Calculated properties

Calculations on a vertical PtSeS/PtS2 heterostructure of monolayers with r²SCAN+rVV10 with HSE06 band edges (remark: this method failed a lab check: barrier for holes) yield a VBO (PtS2 relative to PtSeS) of -0.183 eV.

With r²SCAN+rVV10 with HSE06 band edges, we obtain for trigonal SnS2(0001) on top of tetragonal ZrO2(101) a VBO (SnS2 relative to ZrO2) of 0.419 eV and a CBO (SnS2 relative to ZrO2) of -2.99 eV.

With r²SCAN with HSE06 band edges, we obtain for W on GaP(110) (remark: this method failed a lab check: a barrier's change between two contacts on one III–V crystal; this method failed a lab check: a barrier's change between two nitrides or other such compounds on Si or Ge) an n-type Schottky barrier of 1.10 eV and a p-type Schottky barrier of 1.14 eV.

With r²SCAN+rVV10 with HSE06 band edges, we obtain for TeO2 on GeS (remark: this method failed a lab check: barrier for holes) a VBO (GeS relative to TeO2) of 1.14 eV.